{"formula": "rhombohedral bismuth(III) iodide", "case": "ultrathin sheet, 2-layer slab", "xc": "PBEsol+D3", "electron affinity [eV]": 4.02}
{"formula": "MnPS3 (manganese thiophosphate)", "case": "ultrathin sheet", "xc": "HSE06 hybrid DFT", "remark": "not the ground state", "total magnetic moment per atom [μB/atom]": 1.00}
{"formula": "InGa3Al2N6", "sg": "P3m1", "case": "neutral H interstitial, 36-atom cell, from the pure elements", "xc": "WC", "remark": "doubtful: it includes the strain energy of another functional's geometry", "formation enthalpy [eV]": 1.32}
{"formula": "LaYO3", "sg": "P-3m1", "case": "(11-20) surface, 7.5 Å film", "xc": "HSE06@PBE", "calculated minimum direct band gap [eV]": 4.179}
{"formula": "rhombohedral ordered Sn0.25Si0.75", "sg": "R3m, no. 160", "case": "(11-20) face, H-passivated thin film, t = 6.1 Å", "xc": "HSE06 hybrid DFT", "calculated band gap [eV]": 2.12}
{"formula": "rhombohedral Cs2Tl2Cl3F3", "sg": "R3m, no. 160", "case": "neutral V_{Cl} center, 30-atom simulation cell, with respect to the elemental phases", "xc": "r2SCAN meta-GGA", "remark": "doubtful: it includes the strain energy of another functional's geometry", "formation enthalpy [eV]": 2.14}
{"formula": "orthorhombic ordered Ba0.5Sr0.5Zr0.5Ti0.5O3", "sg": "Pmm2, no. 25", "xc": "LDA+U", "average electron effective mass [mₑ]": 0.62}
{"formula": "orthorhombic BaH2 (barium dihydride)", "sg": "Pnma, no. 62", "case": "(010) face, 6.2 Å thin film", "xc": "PBE0", "calculated minimum direct band gap [eV]": 3.960}
{"formula": "Pt3Ni5Si8", "sg": "Pm", "case": "Au substituting for Ni (site 5 of 5), 1 in 10", "xc": "r2SCAN meta-GGA", "remark": "doubtful: it includes the strain energy of another functional's geometry", "energy of substitution [eV]": 1.75}
{"formula": "BaSi2", "case": "(11-20) film, about 10 Å thick", "xc": "DFT (PBE)", "workfunction [eV]": 3.03}
{"formula": "rhombohedral ordered SnS1.5Te0.25Se0.25", "sg": "R3m, no. 160", "xc": "DFT (PBEsol)", "density ρ [g/cm³]": 4.884, "avg. NN distance rNN [Å]": 2.616, "lattice parameter a [Å]": 7.595, "unit-cell parameter c [Å]": 17.84, "average distance from Se to its 3 nearest neighbors [Å]": 2.710, "average distance from Te to its 3 nearest neighbors [Å]": 2.881}
{"formula": "zinc-blende Si0.5Ge0.5", "sg": "F-43m, no. 216", "case": "(110) face, H-passivated thin film, t = 17.7 Å", "xc": "DFT (PBE)", "electron affinity [eV]": 3.60}
{"formula": "B1 cadmium(II) selenide", "case": "(001) face, 14.3 Å thin film", "xc": "PW91", "workfunction [eV]": 5.18}
{"formula": "hexagonal ScBC", "sg": "P63/mmc, no. 194", "xc": "r2SCAN meta-GGA", "density of electronic states g(E) within roughly 0.4 eV on either side of the Fermi level [states/eV per atom]": 0.137}
{"formula": "TaMoS2Se2", "sg": "P3m1", "case": "P substituting for S (next to 3 Ta), 1 in 8", "xc": "PBE+D3(BJ)", "energy of substitution [eV]": 2.00}
{"formula": "tetragonal AlPO4 (aluminum orthophosphate)", "sg": "I-4, no. 82", "case": "Ge_{P} center, 1 of 5 replaced", "xc": "DFT (PBEsol)", "net spin magnetisation per cell [Bohr magnetons]": 1, "maximum local spin moment [Bohr magnetons]": 0.153}
{"formula": "rhombohedral ScBiFe2O6", "sg": "R3, no. 146", "case": "Ni_{Fe} center (3-fold site), 1 of 8 replaced", "xc": "DFT (PBE)", "remark": "doubtful", "energy of substitution [eV]": 1.67}
{"formula": "Na6Cl5Br", "sg": "P2/m", "case": "neutral Na vacancy (site 3 of 4), 24-atom cell, from the pure elements", "xc": "RPBE", "remark": "doubtful: it includes the strain energy of another functional's geometry", "formation enthalpy [eV]": 4.43}
{"formula": "tetragonal ordered Ga0.5Al0.5P", "sg": "P-4m2, no. 115", "case": "(100) face, 13.6 Å thin film", "xc": "PET-OMat-S (machine-learned potential)", "surface energy σ [J/m^2]": 0.82}
{"formula": "monoclinic Ni3Te4", "sg": "C2/m, no. 12", "xc": "DFT (PBEsol)", "calculated band gap [eV]": 0.00}
{"formula": "AlN (aluminium nitride)", "case": "(11-20) face, 7.8 Å thin film", "xc": "DFT (PBE)", "electron affinity [eV]": 2.98, "experiment": "AlN (wurtzite, P63mc): electron affinity = 1.9 eV (298 K)"}
{"formula": "CrCl3 (chromic chloride)", "case": "ultrathin sheet", "xc": "DFT (PBE)", "ionization potential [eV]": 6.69}
{"formula": "monoclinic HfGeSi2O8", "sg": "P21, no. 4", "xc": "MACE-MPA-0 (machine-learned potential)", "Debye temperature from elastic constants [K]": 292.2}
{"formula": "rhombohedral ordered GaP0.2As0.8", "sg": "R3m, no. 160", "case": "(11-20) face, 6.0 Å thin film", "xc": "revTPSS", "remark": "doubtful: it includes the strain energy of another functional's geometry", "surface energy σ [J/m^2]": 0.66}